DFT results

Crystal; Symmetry; Method; Density of states N(E) averaged over approximately E_F ± 0.2 eV [states/eV per atom]; Mean Fermi speed [10⁵ m/s]
NbC2; P6/mmm; DFT-PBE; 0.457; 8.146